First-principles data

According to hybrid DFT (HSE06), charge-compensated Na-doped tetragonal ZrO2 (P42/nmc) with Na on 6.25% of cation sites and vacancies on 4.69% of O sites (fully relaxed, single Zr30Na2O61 SQS) (remark: the same calculation in r2SCAN+rVV10 missed its lab check; the tetragonal cell is distorted, and is tetragonal only on average) has a mean static permittivity (at fixed strain) of 31.8, a lowest principal static permittivity (at fixed strain) of 23.0, a middle principal static permittivity (at fixed strain) of 30.7 and a highest principal static permittivity (at fixed strain) of 41.6.
At the r2SCAN+rVV10 level, monoclinic (P21/c) Hf0.5Zr0.5O2 with Al on 6.25% of cation sites and Cl on 3.12% of anion sites (fully relaxed, single Hf15Zr15Al2O62Cl2 SQS) shows a mean static permittivity (at fixed strain) of 18.6, a lowest principal static permittivity (at fixed strain) of 15.9, a middle principal static permittivity (at fixed strain) of 19.1 and a highest principal static permittivity (at fixed strain) of 20.8.
At the DFT (r2SCAN) level, charge-compensated Ba-doped tetragonal Hf0.75Zr0.25O2 (P42/nmc) with Ba on 6.25% of cation sites and vacancies on 3.12% of O sites (fully relaxed, single Hf23Zr7Ba2O62 SQS) (remark: the same calculation in r2SCAN+rVV10 missed its lab check; the tetragonal cell is distorted, and is tetragonal only on average; linear only in small fields) shows a mean static permittivity (at fixed strain) of 29.2, a lowest principal static permittivity (at fixed strain) of 23.2, a middle principal static permittivity (at fixed strain) of 29.7 and a highest principal static permittivity (at fixed strain) of 34.6.
According to DFT (PBEsol), tetragonal (P42/nmc) HfO2 with Ca on 6.25% of the cation sites and Ta on 12.5% of the cation sites (stress-free, one quasi-random Hf26Ta4Ca2O64 cell) (remark: the same calculation in r2SCAN+rVV10 missed its lab check; the tetragonal cell is distorted, and is tetragonal only on average) has a mean static permittivity (at fixed strain) of 34.2, a lowest principal static permittivity (at fixed strain) of 18.7, a middle principal static permittivity (at fixed strain) of 36.7 and a highest principal static permittivity (at fixed strain) of 47.3.
According to r2SCAN+rVV10, polar orthorhombic (Pca21) HfO2 with Y on 6.25% of the cation sites and Mo on 3.12% of the cation sites (stress-free, one quasi-random Hf29Y2MoO64 cell) has a mean static permittivity (at fixed strain) of 22.3, a static permittivity along the long axis a (at fixed strain) of 19.6, a static permittivity along b (at fixed strain) of 24.4 and a static permittivity along the polar axis c (at fixed strain) of 23.0.
According to DFT (LDA), monoclinic (P21/c) Hf0.5Zr0.5O2 with Sr on 3.12% of the cation sites, compensating vacancies on 1.56% of the O sites and uncompensated vacancies on 1.56% of the O sites (stress-free, one quasi-random Zr16Hf15SrO62 cell) (remark: not checked against measurements) has a mean static permittivity (at fixed strain) of 18.7, a mean optical permittivity of 5.40, a lowest principal static permittivity (at fixed strain) of 15.2, a middle principal static permittivity (at fixed strain) of 19.6 and a highest principal static permittivity (at fixed strain) of 21.4.
At the DFT (r2SCAN) level, Y/P co-substituted HfO2 (monoclinic, P21/c) with cation fractions of 3.12% and 3.12%, respectively (fully relaxed, single Hf30YPO64 SQS) shows a mean static permittivity (at fixed strain) of 17.4, a lowest principal static permittivity (at fixed strain) of 14.9, a middle principal static permittivity (at fixed strain) of 17.8 and a highest principal static permittivity (at fixed strain) of 19.5.
According to DFT (PBEsol), Y,Ge-codoped polar orthorhombic (Pca2_1) HfO2 with Y on 12.5% and Ge on 6.25% of the cation sites and compensating vacancies on 3.12% of the O sites (fully relaxed, single Hf26Y4Ge2O62 SQS) has a mean static permittivity (at fixed strain) of 24.1, a static permittivity along the long axis a (at fixed strain) of 20.4, a static permittivity along b (at fixed strain) of 24.6 and a static permittivity along the polar axis c (at fixed strain) of 27.5.